Within r²SCAN, NbSi5Mo2Ru4 [I4/mmm] is found to have a ΔH_f of -0.42 eV atom⁻¹.

WHfZrO6 [P312] was studied in r²SCAN, where its ΔH_f equals -2.86 eV atom⁻¹.